First-principles data

Formula; Symmetry; Case; Theory; Remark; Result; lab value
Sr3ZnPtO6; R-3c; Sb_Pt center, 1 out of 4; mBEEF; -; "total magnetic moment per cell 1 μ_B; largest local spin magnetic moment μ_spin 0.257 μ_B"; -
CaNiIn4 (110); Cmcm; 12.7-Å-thick slab; HSE; -; E_vac − E_F 3.7 eV; -
antifluorite Mg2Ge; Fm-3m; Ga_Mg center, 1 out of 32; MVS; doubtful; "total magnetic moment per cell 0.001 μ_B; largest local spin magnetic moment μ_spin 0.000 μ_B"; -
La4CSe3 (110); P2/c; 10.7-Å-thick slab; MS-PBEl; doubtful: it includes the strain energy of another functional's geometry; E_surf 0.7 J/m^2; -
Sn2GeC; P-4m2; -; GGA-PBEsol; -; "electronic DOS in a window of about ±0.4 eV centered on the Fermi energy 0.205 states/eV per atom; E_mix (ref. SnC and SnGe, both F-43m) 238.5 meV/atom"; -
MgCu2SnSe4; I-4; As substituting for Se, 1 in 16; GGA-PBEsol; -; computed HOMO-LUMO energy gap ΔE_HL 0.000 eV; -
PtIn5 (100); I4/mcm; 7.0-Å-thick slab; r²SCAN; -; "mean nearest-neighbour (NN) spacing 2.827 angstrom; slab thickness between the outermost nuclei 5.490 angstrom; shortest interatomic distance d_min 2.783 angstrom"; -
Y2Cu6Al; P-3m1; -; SOGGA; doubtful: it includes the strain energy of another functional's geometry; ΔE_f -0.2 eV atom⁻¹; -
Ni2GaP; -; (010) film, about 8 Å thick (on the ordered crystal's own axes), with Sb for the outermost P; LDA; -; E_vac − E_F 4.8 eV; -
VCr2Mn (110); F-43m; 8.0-Å-thick slab; rMS-RPBEl; doubtful: the run may have ended in a false, metastable or unconverged electronic or spin state; net magnetic moment μ 1.1 Bohr magnetons per atom; -
MgTl2SiSe4 (100); I-42m; 7.9-Å-thick slab; AM05; -; EA 4.8 eV; -
NbVO5 (010); P2_1/m; 5.5-Å-thick slab; PBEsol+U; -; computed E_gap 2.5 eV; -
Zr2Pd2Cu2GaAl; P-4m2; neutral Al_Ga center, relative to the pure elements, supercell of 32 atoms; GGA-PBEsol; -; ΔE_f -0.2 eV; -
Cr5S8; C2/m; Se_S center (site 2 of 3), 1 out of 16; PBEsol+DMFT; not the ground state; "largest lasting magnetic moment of any d shell in the paramagnetic regime 3.131 μ_B; max. d-shell μ_inst 3.374 μ_B"; -
Nb3Ni5Sb5; C2; -; LDA; -; computed min. direct gap 0.642 eV; -
LaCoNiP2 (100); I-4m2; 5.7-Å-thick slab; r²SCAN; -; "electronic DOS in a window of about ±0.2 eV centered on the Fermi energy 0.425 states/eV per atom; spin polarisation near the Fermi level -9.01 %"; -
PdAuAgIn (100); I-4m2; 10.4-Å-thick slab; HSE; doubtful: it includes the strain energy of another functional's geometry; E_surf 0.9 J/m^2; -
WCu6Ni; P4/mmm; -; GGA-PBEsol; -; average volume per atom 12 Å³ per atom; -
Hf2Ti3CN4; I4mm; -; HSE; doubtful: it includes the strain energy of another functional's geometry; ΔE_f -1.6 eV atom⁻¹; -
Hf4ZnGa; P4/mcc; -; HSE03; -; computed E_gap 0.0 eV; -
Cu2Sb3 (10-11); R-3c; 14.0-Å-thick slab; r²SCAN; -; computed E_gap 0.0 eV; -
wolframite-type ScNbO4; P2/c; Ir_Sc center, 1 out of 8; SevenNet-l3i5 (machine-learned potential); -; substitution energy E_sub 8.6 eV; -
BaRuV2O8 (10-10); P-3m1; 4.8-Å-thick slab; r²SCAN; -; ionization potential 5.1 eV; -
Tl5Te3; I4/mcm; P_Te center (10-fold site), 1 out of 12; LDA; -; substitution energy E_sub 1.7 eV; -
YCu4Ga; Cmmm; -; HSEsol; -; electronic DOS in a window of about ±0.4 eV centered on the Fermi energy 0.363 states/eV per atom; -
Ba2Cu4GeSb3; C222; Bi_Sb center (4-fold site), 1 out of 9; GGA-PBEsol; -; electronic DOS in a window of about ±0.4 eV centered on the Fermi energy 0.345 states/eV per atom; -
K2TaNbO6; Imm2; Na_K center, 1 out of 8; HISS; doubtful: the cells may differ in a second way, such as a distortion that only some of them made, so their differences needn't come from the stated change; "computed width of the largest electronic gap close to E_F 4.193 eV; computed HOMO-LUMO energy gap ΔE_HL 4.193 eV"; undoped KTa0.5Nb0.5O3 (alloy): band gap = 3.6 eV
Pd2Ga2Al; -; slab cut parallel to the (10-10) plane, ca. 11 Å thick, in the ordered crystal's own setting, outermost Ga sites occupied by Sn; HSE; -; computed E_gap 0.0 eV; -
Au3Cu2; Immm; -; GGA-PBEsol; -; electronic DOS in a window of about ±0.2 eV centered on the Fermi energy 0.278 states/eV per atom; -
Fr2ScInBr6; Fm-3m; -; r²SCAN; -; "computed width of the largest electronic gap close to E_F 2.512 eV; computed HOMO-LUMO energy gap ΔE_HL 2.512 eV"; -
Fe2SnF6; C2/m; -; r²SCAN; -; largest local spin magnetic moment μ_spin 3.627 μ_B; -
MoCo3Si3Ge; P1; -; GGA-PBEsol; -; "electronic DOS in a window of about ±0.4 eV centered on the Fermi energy 0.787 states/eV per atom; E_mix (ref. MoCo3Si4 and MoCo3Ge4, both R3) 16.36 meV/atom"; -